DFT results

compound & symmetry & case & method & remark & result \\
\hline
Sr3Au6Zn3AlGa2 & F222, orthorhombic & - & SOGGA & - & density of states within about 0.4 eV of the Fermi energy 0.457 states/eV per atom \\
CaMgAg3AuIn2 & Cm, monoclinic & - & DFT-LDA & - & density of states within about 0.4 eV of the Fermi energy 0.320 states/eV per atom \\
ReNb2WSe8 & P-6m2, hexagonal & - & hybrid DFT (HSE06) & - & density of states within about 0.4 eV of the Fermi energy 0.369 states/eV per atom \\
NaHg & Pmma, orthorhombic & p = 4 GPa, initial space group Pmma & LAK & - & density of states within about 0.4 eV of the Fermi energy 0.340 states/eV per atom \\
WV3O8 & P2/m & +1.2% shear strain between [010] and [001] & SCAN & - & density of states within about 0.4 eV of the Fermi energy 0.354 states/eV per atom; near-E_F spin polarization 88.62 %; maximum local spin moment 1.404 Bohr magnetons \\
Sc5MnPd4 & P4/mmm & no spin & MS0 & - & density of states within about 0.4 eV of the Fermi energy 0.786 states/eV per atom \\
Sn3Si5C8 & P3m1, trigonal & 1.5 GPa & DFT-LDA & - & density of states within about 0.4 eV of the Fermi energy 0.185 states/eV per atom \\
HfO3 & R-3m & - & DFT (r2SCAN) & - & density of states within about 0.4 eV of the Fermi energy 1.149 states/eV per atom \\
Hf2ZrTiSe8 & P2 & -1.6% biaxial strain in the (100) plane & optB88-vdW & - & density of states within about 0.4 eV of the Fermi energy 0.203 states/eV per atom \\
In4Al2N3Sb3 & P3m1 & at 1.5 GPa & rev-vdW-DF2 & - & density of states within about 0.4 eV of the Fermi energy 0.361 states/eV per atom \\
HfZr2PdNi3As4 & Pm & - & hybrid DFT (HSE06) & - & density of states within about 0.4 eV of the Fermi energy 0.162 states/eV per atom \\
Pb6GeSi5 & P3m1 & on the lattice of Sn6GeSi5 & hybrid DFT (HSE06) & - & density of states within about 0.4 eV of the Fermi energy 0.153 states/eV per atom \\
TaNbCo & P4/nbm, tetragonal & - & DFT (PBEsol) & - & density of states within about 0.4 eV of the Fermi energy 0.959 states/eV per atom \\
Ni8B3C & P422, tetragonal & ε_biax = +2.4% in the (110) plane & hybrid DFT (HSE06) & - & density of states within about 0.4 eV of the Fermi energy 0.356 states/eV per atom; energy difference ΔE with respect to the unstrained lattice 11.86 meV/atom; direction-averaged in-plane stress σ_ip (positive for tension) 9.069 GPa \\
BaAu2 & Imma & on the lattice of BaHg2 & hybrid DFT (HSE06) & - & density of states within about 0.4 eV of the Fermi energy 0.287 states/eV per atom; VRH shear modulus G 13.77 GPa; Young's modulus E in the Hill approximation 34.35 GPa; VRH Poisson's ratio 0.247; longitudinal sound speed in the polycrystalline material 2.110 km s⁻¹; transverse acoustic velocity v_T in polycrystalline form 1.223 km s⁻¹ \\
CaLaLiIn & P4/nmm, tetragonal & - & DFT (r2SCAN) & - & density of states within about 0.4 eV of the Fermi energy 0.786 states/eV per atom; relative energy vs. F-43m ordering 38.35 meV/atom \\
In2Sb2Al3As7 & R3m & on the lattice of In2Ga2Al3As7 & DFT (r2SCAN) & - & density of states within about 0.4 eV of the Fermi energy 0.322 states/eV per atom \\
NaAgBaCoV2O8 & P3m1, trigonal & - & DFT (r2SCAN) & - & density of states within about 0.4 eV of the Fermi energy 0.188 states/eV per atom; near-E_F spin polarization -100 %; maximum local spin moment 2.665 Bohr magnetons \\
IrAuCd2In2 & P4/mmm & - & DFT (PBEsol) & - & density of states within about 0.4 eV of the Fermi energy 0.457 states/eV per atom \\
FeNbF6 & Fm-3m, cubic & ferromagnetic (111) sheets with alternating magnetization & vdW-DF2 & - & density of states within about 0.4 eV of the Fermi energy 0.790 states/eV per atom; maximum local spin moment 3.516 Bohr magnetons \\
ZnS2C2Te6F6 & R-3, rhombohedral & - & rev-vdW-DF2 & - & density of states within about 0.4 eV of the Fermi energy 0.269 states/eV per atom \\
CuNbMo14 & Cmmm, orthorhombic & - & DFT-LDA & - & density of states within about 0.4 eV of the Fermi energy 0.696 states/eV per atom \\
Cr4InTe8 & F-43m, cubic & parallel spins & WC & - & density of states within about 0.4 eV of the Fermi energy 0.328 states/eV per atom; near-E_F spin polarization 60.15 %; maximum local spin moment 2.858 Bohr magnetons \\
Pd12InSn2 & I4/m, tetragonal & - & DFT (r2SCAN) & - & density of states within about 0.4 eV of the Fermi energy 0.560 states/eV per atom \\
Ti6NbWFe4 & I4/mmm, tetragonal & - & SCAN & - & density of states within about 0.4 eV of the Fermi energy 0.596 states/eV per atom \\
Sn3S2Se2Te2 & P3m1, trigonal & P3m1-ordered, unlike-pair fraction 33% & HSE06+D3(BJ) & - & density of states within about 0.4 eV of the Fermi energy 0.156 states/eV per atom \\
SrCaBi6 & Amm2, orthorhombic & - & DFT (r2SCAN) & - & density of states within about 0.4 eV of the Fermi energy 0.480 states/eV per atom \\
V11Cu & Immm, orthorhombic & - & hybrid DFT (HSE06) & doubtful: the average over energy may be far from the value at the Fermi level itself, and can even change the other way & density of states within about 0.4 eV of the Fermi energy 0.851 states/eV per atom \\
HfZr2CrN4 & C2 & - & DFT (r2SCAN) & - & density of states within about 0.4 eV of the Fermi energy 0.330 states/eV per atom; near-E_F spin polarization 12.63 %; maximum local spin moment 2.773 Bohr magnetons \\
IrMn & P4/mmm, tetragonal & [110], [001] shear strain component = +1.2% & DFT (r2SCAN) & - & density of states within about 0.4 eV of the Fermi energy 1.107 states/eV per atom; energy difference ΔE with respect to the unstrained lattice 0.952 meV/atom; shear stress 1.848 GPa \\
dichromium carbide (Cr2C) & Fddd, orthorhombic & ε_biax = -4.5% in the (001) plane & MGGAC & - & density of states within about 0.4 eV of the Fermi energy 0.707 states/eV per atom \\
Pt3PdTe8 & R-3m, rhombohedral & - & HSE06+D3(BJ) & - & density of states within about 0.4 eV of the Fermi energy 0.243 states/eV per atom \\